{"compound": "MgMnPt2Sr", "space_group": "No. 119", "method": "HSE06", "remark": "not the ground state", "lowest zone-center optical phonon frequency (negative if imaginary) [cm-1]": 86.45}
{"compound": "CuIr3", "space_group": "Cmmm", "system": "+2.4% uniaxial strain along [100], other dimensions held", "method": "PBEsol", "DOS within ~0.2 eV of EF [states/eV per atom]": 1.580, "average band velocity magnitude at EF [10⁵ m/s]": 3.037, "energy difference ΔE with respect to the unstrained lattice [meV per atom]": 11.78, "applied uniaxial stress (σ > 0 for tension) [GPa]": 11.06}
{"compound": "H2La2SSe", "space_group": "No. 164", "method": "WC", "directional harmonic mean hole mass ⟨1/mh*⟩⁻¹ [m₀]": 0.998}
{"compound": "BaGaHgPd", "space_group": "No. 160", "method": "r2SCAN", "atomic volume [Å³/atom]": 26.1}
{"compound": "Ag2P4Sr3Zn2", "space_group": "No. 164", "method": "PBEsol", "remark": "without LO-TO splitting", "top zone-centre optical mode [cm-1]": 289}
{"compound": "Ga8NP7", "space_group": "No. 115", "method": "r2SCAN", "volumetric mass density [g/cm³]": 4.324, "avg. NN distance rNN [Å]": 2.237, "cell parameter a [Å]": 7.553, "unit-cell parameter c [Å]": 5.308, "mean first-shell distance at the Ga site [Å]": 2.280}
{"compound": "B1 OZn", "system": "uniaxial ε_[001] = +1%, ε⊥ = 0", "method": "PET-OMat-S (machine-learned potential)", "lowest zone-center optical phonon frequency (negative if imaginary) [cm-1]": 178.8}
{"compound": "Heusler Fe2MnSi", "system": "-0.8% (110) biaxial strain", "measured": "unstrained Fe2MnSi (L21, Fm-3m): saturation moment per atom = 0.44 μB (spontaneous magnetisation at 4.2 or 5 K)", "method": "WC", "net magnetic moment μ [μB per atom]": 0.75}
{"compound": "AlCu2Pt", "space_group": "No. 123", "method": "HISS", "computed band gap Eg [eV]": 0.00}
{"compound": "HLiO3Pr2", "space_group": "No. 71", "method": "MACE-MPA-0 (machine-learned potential)", "lowest zone-center optical phonon frequency (negative if imaginary) [cm-1]": 95.00}
{"compound": "Al3Co2Rh", "space_group": "No. 65", "system": "with the lattice vectors of Ru2RhAl3", "method": "PBEsol", "lowest zone-center optical phonon frequency (negative if imaginary) [cm-1]": 127.7}
{"compound": "Ta3Zn2Zr", "space_group": "No. 42", "method": "HSE06", "computed band gap Eg [eV]": 0.00}